DFT results

ordered HfSe1.5S0.5, nanosheet by HSE03 (remark: doubtful: it includes the strain energy of another functional's geometry) → alloy formation energy referenced to the corresponding HfS2 and HfSe2 sheets 0.880 meV/atom